First-principles data

crystal; space group; system; method; remark; result
antipolar o-HfO₂ (001) film (Pbca, freestanding, 6 cation layers thick); -; indexed in a 10.0 × 5.2 × 5.0 Å basis, double-sided H₂O adsorption, 2 per side per 52 Å² cell; r²SCAN+rVV10; "the same calculation in HSE06 missed its lab check; sensitive to the arrangement of H; the k-mesh can miss a band edge"; "ionization energy from the bulk VBM at the surface with the higher vacuum level 7.52 eV; depth of the bulk valence band maximum below the lower of the two surface vacuum levels 7.13 eV"
gas-phase reaction Si(NMe2)3(O2CH) → SiH(NMe2)3 + CO2; -; -; transition-state theory on PBE0-D3(BJ); not checked against measurements; "log10 of the first-order rate coefficient at the high-pressure limit, in s⁻¹, at 200 °C -10.9; log10 of the first-order rate coefficient at the high-pressure limit, in s⁻¹, at 300 °C -6.7; log10 of the first-order rate coefficient at the high-pressure limit, in s⁻¹, at 400 °C -3.8"
Ge(110) surface with its remaining dangling bonds terminated by H; -; reaction SiH3CH3(g) → SiH2CH3* + H* (dissociative adsorption) at two bonded surface atoms (bare Ge and bare Ge), in-plane supercell area 1.36 nm²; HSE06-D3(BJ)//r²SCAN+rVV10 with a ωB97M-V cluster correction; not checked against measurements; "E_ads of the unreacted molecule (negative = bound) -0.49 eV; reaction energy with the separated reactants as the zero of energy, to the product -1.76 eV"
V_O defect in the vicinity of the polar-face 4H-SiC/nitrided SiO₂ interface; -; SiO₂/C-face 4H-SiC(000-1) after nitridation, within the amorphous SiO₂ layer 1.5 Å from interface 2, bonded neighbors of the site: 2 Si; HSE06 hybrid DFT; "one site in one model; this method missed its lab check"; one third of the trace of the 29Si hyperfine tensor A, atom with the most spin, charge state +1 -972.5 MHz
the reaction MoH2(EtCp)2(g) + 14 H2O2(g) → Mo(s) + 14 CO2(g) + 24 H2(g); -; -; RPBE//rev-vdW-DF2; this method missed its lab check, putting depositions too far uphill; "ΔE_elec of reaction -36.76 eV; ΔG_rxn (200 °C, each gas at 1 bar) -54.15 eV; ΔG_rxn (300 °C, each gas at 1 bar) -56.85 eV; ΔG_rxn (400 °C, each gas at 1 bar) -59.59 eV"
adsorbed Ni atom on Al-terminated NiAl(111) (CsCl type); -; non-reconstructed surface, lowest-γ termination; RPBE; "not checked against measurements; this ideal face wouldn't be stable in equilibrium"; E_f^eff at 300 °C (relative to stoichiometric bulk) -0.24 eV
second intermediate in the H₃PO₄-assisted hydrolysis of the Si–N bond of Si(NHSiH₃)(NH₂)₂-NHSiH₃ (silicon nitride cluster model) in aqueous solution; -; "3 further explicit waters, etchant at 1 mol/L, associative path; at this point: adduct"; B3LYP-D4/C-PCM; -; "Si–N(leaving group) distance 1.713 angstrom; d(Si–O) of the new bond 1.873 angstrom; angle between the newly bound group and the leaving group at the reaction center 92 degrees"
CH₃C(CH₂)CCH* → CH₂C(CH₂)CCH* + H* step on ruthenium/silicon-terminated CsCl-type RuSi(110); -; -; r²SCAN+rVV10//rev-vdW-DF2; the same calculation in rev-vdW-DF2 missed its lab check; "intrinsic activation energy of the surface step, from the adsorbed reactant 1.39 eV; transition-state energy referenced to the vapor-phase reactant -1.32 eV"
amorphous In-Ga-Zn oxide (In:Ga:Zn = 2:2:1); -; "In atom (bonded to 5 O; 2.78 Å from the defect) at interstitial H (charge -1; as a hydroxyl; nearest metals In at 2.6 Å, In at 2.6 Å, In at 2.8 Å, Zn at 3.1 Å and In at 3.2 Å)"; r2SCAN meta-GGA; "not checked against measurements; a learned potential made the glass; metals trap two of the electrons, and in HSE06 such forms are almost never as stable as charge +1; includes a lasting rearrangement of the glass; without the cell's charged background, about 0.2 eV higher per unit of positive charge; with the core hole its sign may differ"; "initial-state contribution to the In 1s binding energy shift from the average over In atoms in the defect-free film -0.50 eV; In 1s binding energy shift without final-state effects, relative to the same atom in the absence of the defect -0.15 eV"
wz-GaN with Sc on 33.3% of all cation sites, ordered into alternate cation layers along c; -; Ga₃₂Sc₁₆N₄₈ cell at zero stress, most favorable ferroelectric switching path found without constraints in 48 formula units; r²SCAN+rVV10; -; "VTS per cation 25.10 Å3; saddle-point c/a ratio 1.612; calculated band gap (at the transition state) 2.2 eV"
splitting of CH₂NC* into CH₂* + CN* on the mixed aluminum/rhodium-terminated RhAl(110) surface; -; -; optB88-vdW//rev-vdW-DF2; the same calculation in rev-vdW-DF2 missed its lab check; intrinsic activation energy of the surface step, from the adsorbed reactant 0.63 eV
product complex of the gas-phase ligand exchange Pt(CH3)3Cp + AlH3 → PtH(CH3)3 + AlH2Cp; -; multiplicity: singlet; r²SCAN-D4//ωB97X-D3(BJ); not checked against measurements; enthalpy relative to the separated reactants at 298 K -156.8 kJ mol⁻¹
3-atom Ni cluster on bare β-Si₃N₄(0001); -; lowest-energy structure found, unreacted with the surface; rev-vdW-DF2; "the same calculation in r2SCAN+rVV10 missed its lab check; a cluster changed between flat and heaped in this method; its magnetic state differs between methods; the surface is metastable, as it has a lower form"; "binding energy per atom relative to isolated adatoms (positive = bound) 0.05 eV; E_(N−1) + E1 − EN (adsorbed clusters and isolated adatom) 0.08 eV; excess energy per atom relative to the bulk metal 0.29 eV"
a-SiO₂ with a surface OH coverage of 4.1 per nm²; -; "reaction O-H* + RuO4 → O-RuO3(OH)* at a full inhibitor layer of 1,2,4-triazole (bound by triazole + OH* → C2H2N3* + H2O; 3.4 per nm²), less one molecule per cell,, 10 Pa gas pressure, 1.45 nm² cell"; transition-state theory on r²SCAN+rVV10; "not checked against measurements; one patch of a glass that a learned potential made; the product can fall back, so it assumes a further step that takes 1 s; the slab has a lower form; with estimated vibrations"; "log10 of the net rate per site in s⁻¹ at 150 °C, for this reaction in the absence of competing ones -21.8; log10 of the net rate per site in s⁻¹ at 250 °C, for this reaction in the absence of competing ones -20.0; log10 of the net rate per site in s⁻¹ at 350 °C, for this reaction in the absence of competing ones -18.7"
amorphous SiOCN with 11% H (modelled as Si40O40N18C10H14); -; one CO2 molecule, at one cell's bottleneck, in a ring of 8 Si, 1 C, 1 N and 6 O atoms, centred 1.93 Å from the nearest atom of the undisturbed glass, closest contact O to O 2.40 Å, at the transition state; r²SCAN+rVV10; "the glass is a bond-switching model; for the intact gas, which may also react with the glass"; "7th highest harmonic frequency of the guest (host atoms fixed) 180 1/cm; 8th highest harmonic frequency of the guest (host atoms fixed) 150 1/cm"
cubic Y2O3; Ia-3; vacancy of Y, in its lowest form at each charge; DD-r²SCAN; "the supercell may bias an open shell's anisotropy; not checked against measurements"; "minimum dE_f/dε over defect orientations for biaxial tensile strain in the (001) plane, charge state 0 -91 meV/%; upper bound over defect orientations of the formation energy change per unit tensile biaxial strain in the (001) plane, defect charge 0 15 meV/%; strain sensitivity of the defect formation energy under [110] uniaxial tensile stress, signed minimum over orientations (q = 0) -75 meV/%; strain derivative of the defect formation energy for uniaxial stress along [110] (tensile strain positive), charge state 0, maximum over defect orientations 88 meV/%"